Computed values

* F-covered monoclinic ZrO2(-111), 18.0 F atoms/nm², top Zr atom (originally bonded to 6 F; already out on the surface, 6.4 Å from its lattice site) carrying 1 OiPr (the surface has 1 F fewer), in a rebuilt form of the surface, 1.33 nm² cell: r²SCAN+rVV10 (remark: includes a rearrangement of the surface; the surface has many rebuilt forms, and lower ones may exist; the surface is metastable, as it has a lower form) Zr Bader charge 2.74 e, net Bader charge of all ligands -0.42 e, outward shift of the Zr atom -2.63 Å, shortest bond distance from the Zr atom to the surface 2.06 Å, number of bonds still linking the Zr atom to the surface 7
* β-ZrF4(100) + 1 ZrF4 unit, added Zr atom (originally bonded to 6 F) carrying 3 OCH3 (the surface has 3 F fewer), 1.54 nm² cell: r²SCAN+rVV10 Zr Bader charge 2.70 e, net Bader charge of all ligands -1.69 e, outward shift of the Zr atom 0.07 Å, shortest bond distance from the Zr atom to the surface 2.18 Å, number of bonds still linking the Zr atom to the surface 2